[RPBE on rescaled PBEsol geometries] iridium (Fm-3m), molybdenum as a solute on the (111) face, Mo substituting for a mid-terrace surface Ir atom on unreconstructed vicinal (332), close-packed B-type steps (triangular microfacet), terrace width 12.5 Å, one Mo per 8.1 Å of step: magnetic moment of Mo = 0.0 μB